Relaxed structures from a DFT study of Ni on Ge's site at the 90° Shockley partial in Ge (Fd-3m)

They can include metastable forms and reference structures, such as a clean host or a free molecule. Learned potentials proposed many of the starting structures, and made any amorphous part.

The defect in the dipole's cell (Ge575Ni, charge -1, net moment 1 μB), relaxed in r2SCAN:
576
Lattice="19.6666 -19.7399 -0.006 21.9507 19.7399 -0.0039 0 0 16.0607" pbc="T T T"
Ge 17.176 -13.562 0.046
Ge 24.102 -13.558 0.04
Ge 19.489 -12.739 0.036
Ge 26.37 -12.688 0.031
Ge 12.453 -10.284 0.034
Ge 19.461 -10.277 -0.006
Ge 14.792 -9.448 -0.002
Ge 32.067 6.039 0.045
Ge 34.398 6.95 0.047
Ge 27.415 9.453 -0.003
Ge 29.753 10.292 0.032
Ge 15.822 12.707 0.019
Ge 22.707 12.745 0.035
Ge 18.091 13.571 0.034
Ge 25.019 13.567 0.046
Ge 21.93 -16.855 0.097
Ge 17.271 -16.025 0.085
Ge 7.798 -6.943 0.055
Ge 10.13 -6.038 0.05
Ge 10.119 -3.515 0.072
Ge 33.146 -3.017 0.105
Ge 5.269 -2.868 0.113
Ge 36.911 2.876 0.093
Ge 9.039 3.029 0.117
Ge 32.05 3.513 0.06
Ge 4.534 3.729 0.1
Ge 17.984 16.026 0.085
Ge 24.913 16.029 0.089
Ge 20.255 16.866 0.091
Ge 39.567 -0.416 0.161
Ge 2.572 0.422 0.196
Ge 37.183 0.406 0.205
Ge 4.93 -0.408 0.266
Ge 32.638 -0.644 0.522
Ge 9.486 0.65 0.551
Ge 30.262 -0.649 1.456
Ge 11.865 0.667 1.494
Ge 16.456 -0.413 1.767
Ge 23.398 -0.405 1.843
Ge 18.82 0.412 1.829
Ge 25.747 0.421 1.789
Ge 29.776 -10.224 1.939
Ge 32.084 -7.083 1.929
Ge 25.23 -6.989 1.944
Ge 20.667 -6.161 1.946
Ge 27.528 -6.181 1.922
Ge 20.782 -3.699 1.906
Ge 27.589 -3.743 1.878
Ge 13.733 -3.627 1.9
Ge 29.902 -3.038 1.859
Ge 16.138 -2.862 1.895
Ge 23.115 -2.858 1.895
Ge 19.107 2.865 1.891
Ge 26.077 2.869 1.902
Ge 12.308 3.049 1.866
Ge 28.481 3.627 1.889
Ge 21.442 3.705 1.901
Ge 14.623 3.754 1.88
Ge 14.679 6.195 1.92
Ge 21.547 6.168 1.943
Ge 16.98 6.998 1.941
Ge 10.12 7.101 1.939
Ge 12.431 10.241 1.942
Ge 20.657 -13.563 2.05
Ge 15.99 -12.745 2.048
Ge 22.951 -12.732 2.041
Ge 15.97 -10.271 2.01
Ge 22.916 -10.277 1.996
Ge 18.3 -9.453 1.997
Ge 11.287 -9.421 2.042
Ge 25.207 -9.433 1.985
Ge 18.337 -6.987 1.955
Ge 11.304 -6.91 2.045
Ge 34.355 -6.241 2.033
Ge 13.664 -6.113 1.96
Ge 28.543 6.114 1.96
Ge 7.849 6.257 2.049
Ge 30.9 6.92 2.039
Ge 23.878 6.993 1.952
Ge 16.996 9.444 1.979
Ge 30.918 9.431 2.041
Ge 23.907 9.46 1.995
Ge 19.288 10.285 1.993
Ge 26.237 10.279 2.009
Ge 19.244 12.742 2.035
Ge 26.21 12.753 2.047
Ge 21.538 13.571 2.047
Ge 18.467 -16.849 2.099
Ge 20.76 -16.021 2.095
Ge 13.665 -13.586 2.063
Ge 6.584 -6.144 2.068
Ge 34.292 -3.809 2.089
Ge 6.503 -3.668 2.107
Ge 36.512 -2.883 2.103
Ge 8.824 -2.767 2.119
Ge 33.367 2.781 2.097
Ge 5.684 2.897 2.118
Ge 35.688 3.678 2.092
Ge 7.907 3.825 2.112
Ge 21.426 16.03 2.091
Ge 23.718 16.857 2.102
Ge 1.443 -0.419 2.187
Ge 40.7 0.423 2.166
Ge 36.127 -0.432 2.27
Ge 6.043 0.444 2.297
Ge 33.745 0.334 2.434
Ge 8.425 -0.324 2.486
Ge 12.936 -0.31 3.578
Ge 29.266 0.315 3.569
Ge 26.874 -0.416 3.766
Ge 15.339 0.425 3.753
Ge 28.629 -9.443 3.949
Ge 28.63 -7.024 3.931
Ge 30.945 -6.321 3.928
Ge 24.118 -6.146 3.947
Ge 30.946 -3.92 3.891
Ge 17.287 -3.697 3.91
Ge 24.225 -3.687 3.907
Ge 19.648 -2.874 3.91
Ge 26.543 -2.865 3.882
Ge 12.563 -2.759 3.9
Ge 19.931 -0.419 3.851
Ge 22.281 0.427 3.854
Ge 29.639 2.766 3.896
Ge 15.675 2.873 3.88
Ge 22.569 2.882 3.91
Ge 17.996 3.694 3.903
Ge 24.929 3.707 3.912
Ge 11.257 3.932 3.899
Ge 18.094 6.154 3.944
Ge 11.262 6.334 3.935
Ge 13.577 7.037 3.933
Ge 26.369 -12.69 4.045
Ge 12.454 -10.281 4.049
Ge 19.463 -10.274 4.01
Ge 26.339 -10.256 3.996
Ge 14.793 -9.447 4.014
Ge 21.774 -9.446 3.999
Ge 14.826 -6.962 3.972
Ge 21.808 -6.985 3.958
Ge 17.181 -6.163 3.957
Ge 25.03 6.173 3.96
Ge 20.406 6.991 3.957
Ge 27.383 6.974 3.97
Ge 13.577 9.456 3.951
Ge 20.433 9.453 3.996
Ge 27.412 9.458 4.013
Ge 15.869 10.265 3.993
Ge 22.744 10.281 4.008
Ge 29.751 10.293 4.047
Ge 15.833 12.698 4.038
Ge 22.706 12.744 4.049
Ge 21.929 -16.856 4.11
Ge 17.281 -16.019 4.101
Ge 17.181 -13.558 4.061
Ge 24.102 -13.559 4.055
Ge 19.493 -12.736 4.052
Ge 7.797 -6.942 4.07
Ge 10.131 -6.038 4.065
Ge 10.12 -3.514 4.088
Ge 33.166 -3.019 4.111
Ge 5.268 -2.868 4.126
Ge 36.925 2.88 4.111
Ge 9.038 3.029 4.132
Ge 32.081 3.524 4.074
Ge 4.533 3.728 4.114
Ge 32.072 6.047 4.058
Ge 34.404 6.954 4.062
Ge 18.099 13.569 4.051
Ge 25.018 13.566 4.06
Ge 17.999 16.023 4.102
Ge 24.912 16.029 4.103
Ge 20.267 16.866 4.11
Ge 39.61 -0.413 4.194
Ge 2.566 0.421 4.203
Ge 37.255 0.418 4.249
Ge 4.925 -0.408 4.276
Ge 32.713 -0.638 4.524
Ge 9.484 0.65 4.565
Ge 30.345 -0.655 5.494
Ge 11.863 0.667 5.509
Ge 16.46 -0.413 5.79
Ge 25.768 0.423 5.801
Ge 32.085 -7.088 5.948
Ge 27.533 -6.182 5.937
Ge 20.784 -3.698 5.922
Ge 27.594 -3.742 5.898
Ge 13.734 -3.626 5.917
Ge 29.907 -3.035 5.88
Ge 16.14 -2.862 5.913
Ge 23.118 -2.857 5.913
Ge 23.41 -0.404 5.854
Ge 18.826 0.412 5.859
Ge 19.107 2.866 5.911
Ge 26.081 2.873 5.913
Ge 12.307 3.049 5.881
Ge 28.482 3.642 5.914
Ge 21.441 3.704 5.925
Ge 14.621 3.756 5.896
Ge 14.678 6.196 5.938
Ge 15.972 -10.269 6.026
Ge 22.918 -10.274 6.011
Ge 29.774 -10.225 5.954
Ge 18.302 -9.452 6.012
Ge 25.209 -9.431 5.999
Ge 18.338 -6.986 5.97
Ge 25.233 -6.986 5.96
Ge 20.669 -6.16 5.962
Ge 34.358 -6.248 6.045
Ge 13.665 -6.111 5.976
Ge 28.544 6.125 5.973
Ge 21.546 6.168 5.963
Ge 16.981 6.995 5.957
Ge 23.877 6.993 5.975
Ge 10.119 7.101 5.954
Ge 16.999 9.439 5.995
Ge 23.906 9.461 6.014
Ge 12.431 10.238 5.958
Ge 19.29 10.284 6.009
Ge 26.236 10.279 6.027
Ge 18.475 -16.846 6.117
Ge 20.766 -16.017 6.111
Ge 13.668 -13.584 6.078
Ge 20.661 -13.56 6.065
Ge 15.993 -12.743 6.063
Ge 22.954 -12.73 6.056
Ge 11.288 -9.419 6.058
Ge 11.305 -6.908 6.061
Ge 6.583 -6.142 6.083
Ge 34.298 -3.818 6.102
Ge 6.501 -3.667 6.122
Ge 36.518 -2.885 6.113
Ge 8.822 -2.766 6.134
Ge 33.379 2.777 6.118
Ge 5.682 2.896 6.133
Ge 35.696 3.68 6.108
Ge 7.906 3.824 6.127
Ge 7.848 6.256 6.065
Ge 30.904 6.923 6.053
Ge 30.919 9.433 6.055
Ge 19.249 12.74 6.052
Ge 26.208 12.754 6.065
Ge 21.542 13.57 6.064
Ge 21.433 16.027 6.11
Ge 23.724 16.857 6.121
Ge 1.462 -0.418 6.21
Ge 40.732 0.429 6.194
Ge 36.154 -0.431 6.283
Ge 6.037 0.443 6.311
Ge 8.421 -0.323 6.5
Ge 33.775 0.331 6.458
Ge 12.931 -0.31 7.592
Ge 29.298 0.329 7.581
Ge 26.905 -0.414 7.777
Ge 15.331 0.426 7.767
Ge 28.633 -7.022 7.949
Ge 30.947 -6.314 7.945
Ge 30.956 -3.912 7.915
Ge 17.294 -3.695 7.928
Ge 24.234 -3.683 7.924
Ge 19.659 -2.872 7.93
Ge 26.555 -2.861 7.903
Ge 12.56 -2.759 7.915
Ge 19.961 -0.419 7.875
Ge 22.329 0.421 7.889
Ge 29.652 2.777 7.912
Ge 15.673 2.872 7.895
Ge 22.581 2.879 7.93
Ge 17.992 3.696 7.921
Ge 24.943 3.696 7.938
Ge 11.256 3.933 7.914
Ge 19.466 -10.272 8.025
Ge 26.34 -10.254 8.012
Ge 14.796 -9.444 8.029
Ge 21.777 -9.443 8.014
Ge 28.63 -9.44 7.964
Ge 14.829 -6.96 7.988
Ge 21.812 -6.982 7.974
Ge 17.185 -6.161 7.974
Ge 24.123 -6.143 7.964
Ge 18.093 6.156 7.962
Ge 25.036 6.166 7.979
Ge 11.26 6.335 7.951
Ge 13.575 7.041 7.95
Ge 20.404 6.994 7.973
Ge 27.389 6.966 7.992
Ge 13.573 9.461 7.972
Ge 20.432 9.455 8.013
Ge 27.414 9.454 8.031
Ge 15.868 10.261 8.007
Ge 22.744 10.283 8.026
Ge 21.93 -16.855 8.129
Ge 17.285 -16.017 8.117
Ge 17.184 -13.556 8.076
Ge 24.102 -13.558 8.071
Ge 19.496 -12.734 8.067
Ge 26.37 -12.688 8.061
Ge 12.457 -10.278 8.064
Ge 7.797 -6.941 8.084
Ge 10.13 -6.037 8.08
Ge 10.118 -3.514 8.102
Ge 33.18 -3.019 8.12
Ge 5.269 -2.867 8.145
Ge 36.931 2.881 8.128
Ge 9.037 3.029 8.148
Ge 32.091 3.531 8.09
Ge 4.534 3.729 8.131
Ge 32.077 6.053 8.072
Ge 34.409 6.958 8.077
Ge 29.752 10.295 8.061
Ge 15.833 12.692 8.052
Ge 22.707 12.746 8.067
Ge 18.099 13.567 8.066
Ge 25.019 13.568 8.078
Ge 17.998 16.02 8.117
Ge 24.913 16.03 8.122
Ge 20.267 16.865 8.124
Ge 39.621 -0.413 8.208
Ge 2.57 0.423 8.229
Ge 4.928 -0.408 8.298
Ge 37.27 0.419 8.265
Ge 32.723 -0.64 8.525
Ge 9.481 0.651 8.58
Ge 30.367 -0.632 9.515
Ge 11.86 0.667 9.524
Ge 16.456 -0.413 9.798
Ge 20.799 -3.694 9.941
Ge 27.609 -3.734 9.921
Ge 13.733 -3.626 9.931
Ge 29.923 -3.018 9.903
Ge 16.139 -2.862 9.926
Ge 23.14 -2.855 9.938
Ge 23.479 -0.407 9.893
Ge 18.82 0.413 9.864
Ge 25.88 0.404 9.868
Ge 19.107 2.866 9.924
Ge 26.104 2.862 9.94
Ge 12.306 3.048 9.896
Ge 21.442 3.706 9.938
Ge 14.62 3.755 9.91
Ge 15.975 -10.266 10.041
Ge 22.92 -10.273 10.027
Ge 29.773 -10.221 9.972
Ge 18.305 -9.449 10.028
Ge 25.21 -9.429 10.015
Ge 32.073 -7.069 9.977
Ge 18.344 -6.983 9.987
Ge 25.237 -6.983 9.976
Ge 20.677 -6.157 9.979
Ge 27.537 -6.174 9.953
Ge 13.665 -6.111 9.99
Ge 28.503 3.618 9.95
Ge 28.555 6.112 9.997
Ge 14.677 6.195 9.952
Ge 21.547 6.169 9.976
Ge 16.979 6.998 9.974
Ge 23.878 6.993 9.989
Ge 10.118 7.104 9.97
Ge 16.996 9.444 10.014
Ge 23.908 9.46 10.028
Ge 12.426 10.252 9.978
Ge 19.288 10.285 10.025
Ge 26.237 10.278 10.042
Ge 18.47 -16.848 10.136
Ge 20.763 -16.019 10.128
Ge 13.672 -13.58 10.093
Ge 20.66 -13.561 10.082
Ge 15.996 -12.74 10.078
Ge 22.953 -12.73 10.072
Ge 11.29 -9.417 10.072
Ge 11.304 -6.907 10.075
Ge 34.357 -6.257 10.058
Ge 6.584 -6.144 10.099
Ge 34.295 -3.833 10.113
Ge 6.502 -3.668 10.138
Ge 36.512 -2.892 10.125
Ge 33.387 2.779 10.131
Ge 5.683 2.897 10.15
Ge 35.699 3.684 10.121
Ge 7.906 3.826 10.144
Ge 7.848 6.258 10.081
Ge 30.908 6.929 10.068
Ge 30.92 9.437 10.068
Ge 19.246 12.741 10.069
Ge 26.21 12.753 10.08
Ge 21.539 13.572 10.081
Ge 21.428 16.029 10.127
Ge 23.72 16.858 10.138
Ge 8.823 -2.766 10.15
Ge 1.454 -0.418 10.232
Ge 40.716 0.426 10.221
Ge 36.162 -0.438 10.287
Ge 6.042 0.445 10.329
Ge 8.424 -0.324 10.517
Ge 33.795 0.333 10.46
Ge 12.931 -0.31 11.607
Ge 29.597 0.266 11.754
Ge 15.332 0.426 11.78
Ge 17.291 -3.695 11.939
Ge 24.258 -3.684 11.948
Ge 19.654 -2.872 11.939
Ge 26.59 -2.869 11.946
Ge 12.561 -2.759 11.93
Ge 19.946 -0.418 11.874
Ge 27.072 -0.445 11.852
Ge 22.305 0.423 11.879
Ge 15.673 2.872 11.909
Ge 22.581 2.879 11.939
Ge 17.993 3.696 11.934
Ge 24.945 3.698 11.948
Ge 11.256 3.933 11.929
Ge 19.465 -10.273 12.041
Ge 26.339 -10.251 12.028
Ge 14.798 -9.441 12.044
Ge 21.778 -9.443 12.03
Ge 28.627 -9.436 11.981
Ge 14.83 -6.958 12.002
Ge 21.818 -6.982 11.991
Ge 28.629 -7.016 11.97
Ge 30.927 -6.275 11.97
Ge 17.184 -6.161 11.987
Ge 24.131 -6.141 11.983
Ge 30.914 -3.862 11.983
Ge 29.71 2.766 11.951
Ge 18.093 6.155 11.976
Ge 25.036 6.166 11.99
Ge 11.26 6.335 11.965
Ge 13.575 7.038 11.963
Ge 20.404 6.994 11.988
Ge 27.391 6.965 12.006
Ge 13.574 9.458 11.982
Ge 20.432 9.455 12.028
Ge 27.416 9.452 12.045
Ge 15.865 10.268 12.027
Ge 22.744 10.282 12.04
Ge 21.93 -16.855 12.144
Ge 17.275 -16.023 12.135
Ge 17.18 -13.56 12.093
Ge 24.103 -13.557 12.087
Ge 19.493 -12.736 12.083
Ge 26.369 -12.686 12.077
Ge 12.46 -10.271 12.079
Ge 7.798 -6.943 12.101
Ge 10.131 -6.038 12.096
Ge 10.119 -3.515 12.118
Ge 33.159 -3.015 12.104
Ge 36.917 2.874 12.147
Ge 32.108 3.563 12.101
Ge 4.534 3.729 12.147
Ge 32.088 6.072 12.084
Ge 34.415 6.968 12.091
Ge 29.753 10.292 12.078
Ge 15.825 12.702 12.075
Ge 22.706 12.745 12.081
Ge 18.093 13.568 12.082
Ge 25.019 13.567 12.093
Ge 17.989 16.021 12.133
Ge 24.912 16.029 12.137
Ge 20.259 16.865 12.143
Ge 5.269 -2.868 12.159
Ge 39.594 -0.415 12.237
Ge 2.572 0.423 12.245
Ge 9.037 3.029 12.163
Ge 4.93 -0.408 12.313
Ge 37.224 0.409 12.296
Ge 32.549 -0.651 12.385
Ge 9.484 0.651 12.596
Ge 11.862 0.667 13.539
Ni 30.576 -0.506 13.661
Ge 16.457 -0.413 13.812
Ge 25.812 0.397 13.823
Ge 20.789 -3.698 13.949
Ge 13.734 -3.626 13.946
Ge 16.139 -2.862 13.94
Ge 23.125 -2.858 13.941
Ge 29.968 -2.756 13.949
Ge 23.435 -0.408 13.871
Ge 18.821 0.413 13.875
Ge 19.107 2.866 13.937
Ge 26.105 2.853 13.94
Ge 12.307 3.049 13.911
Ge 21.442 3.705 13.949
Ge 14.621 3.755 13.925
Ge 22.925 -10.267 14.043
Ge 29.772 -10.224 13.984
Ge 18.3 -9.454 14.043
Ge 25.217 -9.416 14.032
Ge 32.069 -7.083 13.973
Ge 18.339 -6.988 14
Ge 25.255 -6.966 13.995
Ge 20.67 -6.161 13.991
Ge 13.665 -6.111 14.005
Ge 27.558 -6.141 13.978
Ge 27.704 -3.693 13.955
Ge 28.511 3.618 13.959
Ge 28.554 6.108 14.007
Ge 14.677 6.195 13.966
Ge 21.547 6.168 13.989
Ge 16.979 6.998 13.988
Ge 23.878 6.993 14.001
Ge 10.118 7.102 13.984
Ge 16.996 9.443 14.028
Ge 23.908 9.46 14.042
Ge 12.427 10.242 13.986
Ge 19.287 10.286 14.04
Ge 18.471 -16.847 14.149
Ge 20.764 -16.017 14.143
Ge 13.658 -13.592 14.109
Ge 20.661 -13.559 14.097
Ge 15.986 -12.749 14.094
Ge 22.956 -12.725 14.087
Ge 15.969 -10.273 14.056
Ge 11.289 -9.419 14.089
Ge 11.304 -6.909 14.091
Ge 34.336 -6.231 14.074
Ge 6.585 -6.144 14.114
Ge 34.266 -3.797 14.126
Ge 36.494 -2.891 14.14
Ge 33.343 2.774 14.149
Ge 35.673 3.667 14.139
Ge 7.848 6.256 14.095
Ge 30.907 6.922 14.086
Ge 30.92 9.432 14.086
Ge 26.238 10.278 14.055
Ge 19.245 12.742 14.083
Ge 26.21 12.753 14.094
Ge 21.539 13.57 14.094
Ge 21.427 16.027 14.141
Ge 6.503 -3.668 14.153
Ge 8.823 -2.766 14.165
Ge 1.454 -0.419 14.244
Ge 40.718 0.427 14.23
Ge 5.684 2.896 14.165
Ge 7.907 3.825 14.159
Ge 23.719 16.857 14.152
Ge 36.025 -0.455 14.285
Ge 6.043 0.444 14.344
Ge 33.558 0.299 14.43
Ge 8.425 -0.324 14.533
Ge 29.259 0.196 15.475
Ge 12.933 -0.31 15.622
Ge 26.876 -0.419 15.843
Ge 15.334 0.426 15.794
Ge 30.925 -3.905 15.911
Ge 26.539 -2.864 15.921
Ge 12.561 -2.759 15.945
Ge 19.945 -0.419 15.887
Ge 22.304 0.423 15.886
Ge 15.674 2.872 15.923
Ge 17.994 3.695 15.948
Ge 24.943 3.697 15.949
Ge 11.258 3.933 15.944
Ge 26.34 -10.253 16.042
Ge 21.772 -9.448 16.044
Ge 28.63 -9.442 15.996
Ge 14.827 -6.963 16.017
Ge 21.808 -6.988 16.004
Ge 28.634 -7.023 15.981
Ge 30.943 -6.309 15.974
Ge 17.182 -6.163 16.002
Ge 24.116 -6.148 15.993
Ge 17.29 -3.696 15.954
Ge 24.229 -3.693 15.954
Ge 19.652 -2.873 15.952
Ge 29.629 2.675 15.954
Ge 22.58 2.879 15.95
Ge 18.094 6.155 15.99
Ge 25.036 6.165 16.001
Ge 11.261 6.335 15.979
Ge 13.576 7.038 15.978
Ge 20.405 6.993 16.001
Ge 27.389 6.967 16.016
Ge 13.574 9.458 15.995
Ge 20.432 9.455 16.041
Ge 15.864 10.271 16.037
Ge 22.744 10.282 16.054
